First-principles data

V on W's site in amorphous W39Si23N38 (mean over sites) was studied in RPBE on r²SCAN geometries (remark: not checked against measurements; a learned potential made the glass), where its site-substitution energy against elemental bulk V and W equals -1.12 eV.

Within rev-vdW-DF2, substitutional Pt at the Mo site 2.4 Å below the Si-terminated (10-11) surface of hexagonal MoSi2 (remark: this method missed its lab check on pure metals) is found to have a Pt-for-Mo substitution energy vs. solid platinum and molybdenum of 0.48 eV and an E_segr from a like site at 4.6 Å depth to this site (negative if exothermic) of -0.74 eV.

Within r2SCAN meta-GGA, Bi-for-Ir substitution in amorphous Ir45Ta55 (unweighted average over sites) (remark: not checked against measurements; a learned potential made the glass; only 2 sites gave a value) is found to have a site-substitution energy against elemental bulk Bi and Ir of 3.17 eV.

Within RPBE on r²SCAN geometries, K_Mo in a-MoN (mean over sites) (remark: not checked against measurements; a learned potential made the glass) is found to have a site-substitution energy against elemental bulk K and Mo of 3.23 eV.